Simulation summary

We ran r²SCAN on monoclinic TaCo2B in P21/c and found that its theoretical E_gap is 0.00 eV.